Simulation summary

Calculations on CrAl5 (space group R-3c, rhombohedral) with r2SCAN yield an ε′(633 nm) of 9.7 and an Im(ε) at 633 nm of 40.
Calculations on Ni12SiSb3 (space group P4/mmm) with r2SCAN yield an ε′(633 nm) of -11 and an Im(ε) at 633 nm of 22.
With r2SCAN, we obtain for PrRhSn (space group P-62m, hexagonal) an ε′(633 nm) of 11 and an Im(ε) at 633 nm of 19.
Calculations on Th7Os3 (space group P63mc) with r2SCAN yield an ε′(633 nm) of -9.2 and an Im(ε) at 633 nm of 26.
With r2SCAN, we obtain for LaYRu (space group P-62m, hexagonal) an ε′(633 nm) of -2.5 and an Im(ε) at 633 nm of 28.
Calculations on GaHfTa2N2 (space group P63/mmc, hexagonal) with r2SCAN yield an ε′(633 nm) of 8.3 and an Im(ε) at 633 nm of 31.
With r2SCAN, we obtain for Mg6AlO8 (space group Fm-3m, cubic) an ε′(633 nm) of 0.88 and an Im(ε) at 633 nm of 0.49.
With r2SCAN, we obtain for SrAgAu2In (space group I-4m2, tetragonal) an ε′(633 nm) of -16 and an Im(ε) at 633 nm of 12.
With r2SCAN, we obtain for La2ZnO2 (space group I4/mmm, tetragonal) an ε′(633 nm) of 2.2 and an Im(ε) at 633 nm of 2.0.
With r2SCAN, we obtain for NdMgPt (space group P-62m, hexagonal) an ε′(633 nm) of -3.8 and an Im(ε) at 633 nm of 20.
Calculations on Sc6Sb3AsSe2 (space group C2/m, monoclinic) with r2SCAN yield an ε′(633 nm) of 6.3 and an Im(ε) at 633 nm of 10.
Calculations on SrY2Au2 (space group P4/mbm, tetragonal) with r2SCAN yield an ε′(633 nm) of -8.0 and an Im(ε) at 633 nm of 12.
Calculations on SrPtCuAs2 (space group P4/nmm, tetragonal) with r2SCAN yield an ε′(633 nm) of -3.1 and an Im(ε) at 633 nm of 7.2.
With r2SCAN, we obtain for Li2PtP2 (space group P4/mbm, tetragonal) an ε′(633 nm) of 6.8 and an Im(ε) at 633 nm of 2.7.
With r²SCAN+rVV10, we obtain for BaPdAs (space group I41md, tetragonal) an ε′(633 nm) of 0.16 and an Im(ε) at 633 nm of 9.6.
With r2SCAN, we obtain for AgIn2Al (space group R3m, rhombohedral) an ε′(633 nm) of -31 and an Im(ε) at 633 nm of 32.
With r2SCAN, we obtain for Ta6PtAl (space group Pm-3) an ε′(633 nm) of -3.5 and an Im(ε) at 633 nm of 33.
Calculations on Ca3Au (space group Cmcm, orthorhombic) with r2SCAN yield an ε′(633 nm) of -9.0 and an Im(ε) at 633 nm of 7.9.
Calculations on Ta4Nb4Au (space group I4/mmm, tetragonal) with r2SCAN yield an ε′(633 nm) of -6.8 and an Im(ε) at 633 nm of 24.
Calculations on YbRhSn (space group P-62m, hexagonal) with r2SCAN yield an ε′(633 nm) of -3.1 and an Im(ε) at 633 nm of 15.
Calculations on Sr4GaSn3 (space group Pmm2, orthorhombic) with r2SCAN yield an ε′(633 nm) of 11 and an Im(ε) at 633 nm of 14.
Calculations on Ba3Ga2Al3 (space group Cmcm) with r2SCAN yield an ε′(633 nm) of 5.8 and an Im(ε) at 633 nm of 16.
Calculations on Ti2MnIr2AuAl2 (space group P-4m2, tetragonal) with r2SCAN yield an ε′(633 nm) of 16 and an Im(ε) at 633 nm of 20.
With r2SCAN, we obtain for SrHf4S8 (space group R-3m, rhombohedral) an ε′(633 nm) of 4.5 and an Im(ε) at 633 nm of 0.17.